DFT-PBEsol gives pyrochlore Sc₂Si₂O₇ (biaxial ε∥ = -2%, (111) plane) a strain energy of 11.63 meV/atom and an average of the two in-plane principal stresses (tension taken as positive) of -10.53 GPa.

N12 gives Mg3ZnO4 (Pm-3m) (+2% biaxial strain in the (001) plane, other dimensions held) a strain energy of 7.890 meV/atom and an average of the two in-plane principal stresses (tension taken as positive) of 7.019 GPa.

GFN1-xTB (tight binding) predicts that Al₂PAs (R3̄m) (biaxial ε∥ = +1.6%, (0001) plane) has a strain energy of 3.038 meV/atom and an average of the two in-plane principal stresses (tension taken as positive) of 1.968 GPa.

MACE-MPA-0 (machine-learned potential) predicts that RuGa₂ (Fddd) ((001)-plane biaxial strain: +2.25%, cell clamped out of plane) has a strain energy of 13.58 meV/atom and an average of the two in-plane principal stresses (tension taken as positive) of 6.230 GPa.

DFT (LDA) gives NaBrF₂ (P6₃/mmc) (-1% strain applied along the [0001] axis) a strain energy of 0.305 meV/atom and a uniaxial stress (+ tensile, − compressive) of -0.568 GPa.

rVV10 gives W2SeS2Te (Cm) (+0.5% uniaxial strain along [001]) a strain energy of 0.278 meV/atom and a uniaxial stress (+ tensile, − compressive) of 0.829 GPa.

BEEF-vdW gives Ag₄AuSn (C2) (-3.6% strain applied along the [001] axis) (remark: doubtful) a strain energy of 5.337 meV/atom.

DFT-PBEsol gives Na₂LaScSeS₃ (Pm) (biaxial ε∥ = +1%, (010) plane) a strain energy of 1.279 meV/atom and an average of the two in-plane principal stresses (tension taken as positive) of 0.878 GPa.

optB88-vdW predicts that GaTaO4 (Cmmm) (+3% uniaxial strain along [010]) has a strain energy of 6.064 meV/atom and a uniaxial stress (+ tensile, − compressive) of 5.825 GPa.

MACE-MPA-0 (machine-learned potential) predicts that HfCuSn (P63mc) (+1% uniaxial strain along [1-100]) has a strain energy of 0.912 meV/atom and a uniaxial stress (+ tensile, − compressive) of 1.551 GPa.

r2SCAN-L predicts that half-Heusler ZrCoAs (biaxial ε∥ = -1.2%, (001) plane) has a strain energy of 5.080 meV/atom and an average of the two in-plane principal stresses (tension taken as positive) of -3.860 GPa.

EAM (force field) gives MgAg2Al2 (C2/m) (+2.4% biaxial strain in the (001) plane) (remark: doubtful: it relaxed to a cell whose proportions differ from the given one's by over 8%) a strain energy of 7.197 meV/atom and an average of the two in-plane principal stresses (tension taken as positive) of 2.669 GPa.

PBEsol+D3(BJ) gives Mg2Si (Fm-3m) (-3.6% uniaxial strain along [001], other dimensions held) a strain energy of 10.90 meV/atom and a uniaxial stress (+ tensile, − compressive) of -4.869 GPa.

PBEsol+D3 gives Li₂TlGaTe₄ (I4̄) (-2% strain applied along the [001] axis) a strain energy of 0.720 meV/atom and a uniaxial stress (+ tensile, − compressive) of -0.352 GPa.

DFT-PBEsol gives GaAl₄PSb₄ (R3m) (biaxial ε∥ = +2%, (0001) plane) a strain energy of 7.999 meV/atom and an average of the two in-plane principal stresses (tension taken as positive) of 2.288 GPa.

r2SCAN+rVV10 gives Ruddlesden-Popper Sr₂TiO₄ (+3% shear, axes [100] and [001]) a strain energy of 2.758 meV/atom and a shearing stress (τ) of 2.185 GPa.

MEAM (force field) predicts that fct CoPt (-1% strain applied along the [001] axis) has a strain energy of 0.616 meV/atom and a uniaxial stress (+ tensile, − compressive) of -1.449 GPa.

PET-OMat-S (machine-learned potential) predicts that HP3-SiS₂ ((001)-plane biaxial strain: +1.6%, cell clamped out of plane) has a strain energy of 1.629 meV/atom and an average of the two in-plane principal stresses (tension taken as positive) of 0.680 GPa.

PET-OMat-S (machine-learned potential) predicts that NaLiAu2Pb2Te4 (P2) (-3% uniaxial strain along [100]) has a strain energy of 2.168 meV/atom and a uniaxial stress (+ tensile, − compressive) of -0.680 GPa.

CHGNet 0.3.0 (machine-learned potential) gives MgZnSSe (R3m) (+1.5% biaxial strain in the (10-10) plane) a strain energy of 1.892 meV/atom and an average of the two in-plane principal stresses (tension taken as positive) of 0.845 GPa.

OFR2 gives KInS (P21/m) (+3% biaxial strain in the (001) plane, other dimensions held) a strain energy of 4.600 meV/atom and an average of the two in-plane principal stresses (tension taken as positive) of 1.003 GPa.

EAM (force field) gives A15 Ta₃Au (biaxial ε∥ = +0.5%, (001) plane) a strain energy of 0.905 meV/atom and an average of the two in-plane principal stresses (tension taken as positive) of 1.526 GPa.

rMS-RPBEl gives Sc₂InAlN₄ (R3̄m) (biaxial ε∥ = +1.5%, (0001) plane) a strain energy of 6.663 meV/atom and an average of the two in-plane principal stresses (tension taken as positive) of 6.682 GPa.

DFT-r2SCAN predicts that Sc₂AlN₃ (P3̄m1) (biaxial ε∥ = +1.6%, (0001) plane) has a strain energy of 8.469 meV/atom and an average of the two in-plane principal stresses (tension taken as positive) of 8.302 GPa.